Calculated properties

DFT-LDA run on scandium thallium indium selenide (Sc2TlInSe4) (P2/m) (remark: doubtful: it includes the strain energy of another functional's geometry) finished: ΔE_mix vs. R-3m ScInSe2 and R-3m ScTlSe2 = 0.567 meV/atom